Calculated properties

Formula  System  Theory  Remark  ETS − [E(neutral passivated site) + E(HF, gas)] [eV]  E_final − [E(isolated neutral passivated site) + E(HF, gas)] [eV]  Energy of the separated products relative to the separated reactants [eV]
near-interface Si dangling bond with three O back-bonds at SiO2/Si-strained Si0.5Ge0.5(001)  3.6 Å into the amorphous SiO2 from interface 2, total charge 0, reaction: Si-H + HF → Si-F + H2  DFT (r2SCAN)  one path at one site in one model; not checked against measurements  1.15  -1.49  -1.48